self-supporting (010)-cut sheet of orthorhombic HfO2 (polar space group Pmn2_1, No. 31) made up of 6 layers of cations, indexing cell 3.4 Å × 5.1 Å × 3.8 Å, H2O uptake of 1 per 26 Å² per side by r2SCAN+rVV10 (remark: not checked against measurements) → polar displacement in the middle of the film as a fraction of the bulk value, along the bulk displacement direction 99 %, magnitude of the in-plane relative cation–anion displacement in the middle of the slab 0.311 Å, magnitude of the out-of-plane cation–anion polar displacement at the film center 0.000 Å
α-cristobalite SiO2(101) surface with 4.9 single silanol groups per nm², band of the bend of HfH bonded to four O (one mode per cell) at the reacting site after the step O-Hf(OMe)3* → O-HfH(OMe)2* + H2C=O (earlier: Hf(OMe)4 monomer binds at O-H and loses OMe as MeOH), slab model with a cell area of 1.6 nm² by rev-vdW-DF2 (remark: not checked against measurements; the product may have lower forms) → IR intensity per cell with the field normal to the surface 0.0 km/mol